Simulation summary

NiTa₃ (P4/mmm, tetragonal) was studied in PET-OMat-S (machine-learned potential), where its bulk modulus B0 equals 193 GPa.
Be₃Cd₂STe₄ (R3m, rhombohedral) was studied in PBEsol, where its bulk modulus B0 equals 55 GPa.